Simulation summary

[rev-vdW-DF2] HfNF on the mixed hafnium/nitrogen-terminated HfN (100) surface: d(Hf_ads–N_surf), shortest = 2.10 Å, minimum Hf-Hf bond length between adsorbate and surface = 2.99 Å, d(F_ads–Hf_surf), shortest = 2.14 Å, d(N_ads–Hf_surf), shortest = 1.95 Å, Hf–F bond length in the adsorbate = 2.20 Å, Hf–N bond length in the adsorbate = 1.92 Å